Calculated properties

Ba2FeO3F (P4/nmm) by HSE06 => high-frequency dielectric constant 3.84, refraction index 1.96, optical birefringence 0.149, below-bandgap Fresnel reflectance 0.105, α$_e$ 12.9 Å³ per formula unit
ordered Hg$_{0.5}$Cd$_{0.5}$Te (Cm, No. 8) by r2SCAN+rVV10 => F$_{vib}$ including zero-point energy at 50 K 14 meV atom⁻¹, F$_{vib}$ including zero-point energy at 100 K 3 meV atom⁻¹, F$_{vib}$ including zero-point energy at 200 K -33 meV atom⁻¹, F$_{vib}$ including zero-point energy at 298 K -81 meV atom⁻¹, F$_{vib}$ including zero-point energy at 600 K -273 meV atom⁻¹, F$_{vib}$ including zero-point energy at 1000 K -587 meV atom⁻¹